DFT results

crystal, space group, method, result
MnNa2P, "P4/nmm, No. 129", r2SCAN meta-GGA, site magnetic moment (max.) 3.75 Bohr magnetons; magnetisation μ0M 0.00 T; absolute value of the spin polarization at EF 0.0 %; E(lowest non-FM order) − E(FM) -478 meV per magnetic atom
Co2ZnO3, "Cc, No. 9", r2SCAN meta-GGA, site magnetic moment (max.) 2.35 Bohr magnetons; magnetisation μ0M 0.00 T; E(lowest non-FM order) − E(FM) -52 meV per magnetic atom